Calculated properties

Calculations on a full inhibitor layer of ethanol (bound by EtOH → C2H5O* + ½ H2) on clean TiN(100) surface (in-plane cell area 1.78 nm², areal density of 6.7 molecules/nm²) with r2SCAN+rVV10 yield a mean O-Ti bond length to the surface of 1.82 Å, an average Bader charge on each molecule's largest adsorbed fragment of -0.54 e and a supercell dipole moment change from the uninhibited surface, positive when the positive end points to the vacuum of -0.56 e Å.